Formula	Symmetry	System	Functional	Remark	Highest zone-center phonon [cm⁻¹]
trigonal ordered In0.5Ga0.5Se0.5Te0.5	P-3m1	-	r²SCAN+rVV10	without LO-TO splitting	257
rhombohedral ordered InP0.8As0.2	R3m	-	PET-MAD-S 1.6 (machine-learned potential)	without LO-TO splitting	334
YSc2InN4	I-4m2	-	DFT (PBE)	without LO-TO splitting	490
Pb3Ge5	P3m1	-	PET-OMat-S (machine-learned potential)	doubtful: it relaxed to a cell whose proportions differ from the given one's by over 8%; without LO-TO splitting	260
CdHgSTe	P3m1	+1% uniaxial strain along [0001], other dimensions held	DFT (PBE)	without LO-TO splitting	236
trigonal In2NAs	P3m1	keeping the In2NP lattice	DFT-LDA	without LO-TO splitting	517
monoclinic ScAlGa2O6	Cm	-	MACE-MPA-0 (machine-learned potential)	without LO-TO splitting	727
rhombohedral ordered Sn0.5Ge0.25Si0.25	R3m	at 1.5 GPa	GFN1-xTB (tight binding)	without LO-TO splitting	400